Within r2SCAN, a Sb-on-Zr substitution in monoclinic zirconium(IV) oxide in P2₁/c, #14 (in the q = +1 charge state) (remark: such values missed their lab check) is found to have an initial-state chemical shift of the oxygen 1s binding energy, referenced to the perfect host, for the atom with the 3rd highest value among 3 distinct kinds located 2.0 Å from the centre of the defect of 0.56 eV, an initial-state O 1s core-level binding-energy shift relative to the perfect crystal, averaged over 3 atoms 2.0 Å from the defect center (2nd highest value among 3 site types at that distance) of 0.66 eV, an initial-state O 1s ΔBE referenced to the defect-free host (1 atom, distance to defect center 2.0 Å, algebraic maximum over 3 nonequivalent sites at that distance) of 0.77 eV, a defect-induced change in the 1s binding energy of one oxygen atom 2.1 Å from the center of the defect (initial-state model, relative to the perfect crystal) of 0.57 eV, a defect-induced change in the 1s binding energy of one oxygen atom 2.6 Å from the center of the defect (initial-state model, relative to the perfect crystal) of -0.25 eV and an initial-state O 1s core-level binding-energy shift relative to the perfect crystal (single atom 3.6 Å from the defect center, lower value of the 2 inequivalent sites at that distance) of 0.14 eV. B2 AlIr in Pm3̄m, #221 was studied in r2SCAN + SOC (remark: not checked against measurements), where its A_FS (sum of spin-up and spin-down) equals 12.0 Å⁻², its mean Fermi velocity v_F equals 8.20 ×10⁵ m/s and its density of states at the Fermi level equals 0.185 states/(eV atom). Within r2SCAN, migration of the Al interstitial in tetragonal Ta₄N₃ in I4/mmm, #139 (atomically ordered alloy) is found to have a q_Bader(Al) at the transition state of 0.89 e, a local magnetic moment on Al in the transition state of 0.0 μ_B, a relaxation volume ΔV_rel at the transition state of 21.0 Å3, a closest Al-Ta contact in the saddle-point configuration of 2.36 Å and a closest Al-N contact in the saddle-point configuration of 2.83 Å. The band of the rock of CH3 bonded to Si (the highest in wavenumber of 3 such; 3 modes per cell) at the reacting site after the step SiMe3(NMe2) → SiMe3* + NMe2* on bare monoclinic HfO2(-111) (1.3 nm² cell) was studied in rev-vdW-DF2 (remark: not checked against measurements; the product may have lower forms), where its infrared intensity per cell for polarization perpendicular to the surface equals 17 km/mol.